Computed values

## rubidium barium plutonium oxide (Rb3Ba2PuO6) [C2/m]
HSE06 hybrid DFT results
calculated Eg (direct): 3.09 eV

## LaRhPdSnSb [P4/nmm]
r2SCAN meta-GGA results
Pd 4d orbital occupancy per atom: 9.3
mean energy of the filled palladium 4d states measured from the Fermi level: -3.60 eV
Sn 5s orbital occupancy per atom: 1.4
mean energy of the filled tin 5s states measured from the Fermi level: -7.73 eV
Sn 5p orbital occupancy per atom: 2.7
mean energy of the filled tin 5p states measured from the Fermi level: -3.17 eV

## SrPd2GeP [I4mm]
r2SCAN meta-GGA results
cell volume per atom: 18.7 A^3/atom

## Na2CS3 [C2/c]
r2SCAN meta-GGA results
pressure coefficient of the band gap dE_g/dP: -81.6 meV/GPa
calculated dE_g/d ln V: 1.43 eV
calculated aV (lowest direct gap): 0.72 eV
bulk modulus: 17.5 GPa

## thallium beryllium fluoride (TlBe2F5) [C2/c]
r2SCAN meta-GGA results
ΔE(VB1–VB2): 0.00 eV

## W-Mo-Cr compound WMoCr14 [P4/mmm]
r2SCAN meta-GGA results
product of resistivity and electron mean free path along the least favourable axis: 43.3 ×10⁻¹⁶ Ω m²
current spin polarization: 13 %

## Ba-Ni-In compound Ba2NiIn [Cm]
r2SCAN+rVV10 results
magnetization M: 0.00 Bohr magnetons per atom

## YBi3S6 [P21/m]
r2SCAN+rVV10 results
elastic stiffness C46: 4.7 GPa